Simulation summary

[PBEsol] hexagonal yttrium iridium aluminum boride (Y2Ir6AlB3) (space group P-6m2, no. 187): theoretical VBM–CBM gap = 0.0 eV
[LDA] TiNb3Ga2, (010) film, about 13 Å thick (on the ordered crystal's own axes), with In for the outermost Ga: theoretical VBM–CBM gap = 0.0 eV
[HSE06@PBE] WMoS3Te (space group Cm): theoretical VBM–CBM gap = 1.1 eV
[HSE06] trigonal intermetallic Sc2Pt3Sn (space group P-3m1, no. 164): theoretical VBM–CBM gap = 0.0 eV
[r2SCAN] orthorhombic intermetallic YAu(100) surface (space group Cmcm, no. 63), 7.4 Å thick film: theoretical VBM–CBM gap = 0.0 eV
[MS-B86bl] tetragonal ordered Zr0.2Ti0.8(110) surface (space group I4/m, no. 87), 13.9 Å thick film: theoretical VBM–CBM gap = 0.0 eV
[HSE06] tetragonal intermetallic V8Au(101) surface (space group I4/mmm, no. 139), 5.8 Å thick film: theoretical VBM–CBM gap = 0.0 eV
[HSE06] monoclinic intermetallic HfNb6Mo2(001) surface (space group C2/m, no. 12), 9.3 Å thick film: theoretical VBM–CBM gap = 0.0 eV
[HSE06] tetragonal intermetallic ScHfCoZn(110) surface (space group P4mm, no. 99), 4.5 Å thick film: theoretical VBM–CBM gap = 0.0 eV
[HSE06] TlMnCl3 (space group Pnma), (010) surface, 3.8 Å film: theoretical VBM–CBM gap = 5.1 eV
[HSE06] ScTe (space group P4/nmm), (110) surface, 14.1 Å film: theoretical VBM–CBM gap = 0.0 eV
[r2SCAN] monoclinic copper indium silicide (Cu2InSi) (space group P21/m, no. 11), (001) face, 12.5 Å thick film: theoretical VBM–CBM gap = 0.0 eV
[HSE06] Ca3Sn (space group P63/m), (0001) surface, 11.0 Å film: theoretical VBM–CBM gap = 0.0 eV
[PBEsol] orthorhombic PbCd4SeTe4 (space group Fmmm, no. 69): theoretical VBM–CBM gap = 0.0 eV
[evGW0@r2SCAN] tetragonal BeNaAgSiSe4 (space group I-4, no. 82): theoretical VBM–CBM gap = 3.0 eV
[HSE06] Sc4AgIn2Ga (space group R-3m), (10-10) surface, 4.2 Å film: theoretical VBM–CBM gap = 0.0 eV
[HSE06] rhombohedral intermetallic Mn2Bi3(0001) surface (space group R-3c, no. 167), 8.7 Å thick film: theoretical VBM–CBM gap = 0.0 eV
[PBEsol] Ag3Al5 (space group P4/mmm): theoretical VBM–CBM gap = 0.0 eV
[rVV10] Ti2Sn3S4Se6 (space group Cm), sheet, 2 layers: theoretical VBM–CBM gap = 0.3 eV
[LDA] tetragonal ordered Mg0.5Zn0.5Zr2(110) surface (space group P4/mmm, no. 123), 4.4 Å thick film: theoretical VBM–CBM gap = 0.0 eV
[PBEsol+DMFT] tetragonal intermetallic Ta4NbW (space group P4/mmm, no. 123): theoretical VBM–CBM gap = 0.0 eV
[PBEsol] monoclinic Mg5STe2Se2 (space group Cm, no. 8): theoretical VBM–CBM gap = 1.9 eV
[HSE06] cubic ruthenium palladium phosphide (RuPdP) (space group F-43m, no. 216), (110) face, 7.8 Å thick film: theoretical VBM–CBM gap = 0.0 eV
[TM] orthorhombic Zr2CSi(100) surface (space group Pmn21, no. 31), 8.0 Å thick film: theoretical VBM–CBM gap = 0.0 eV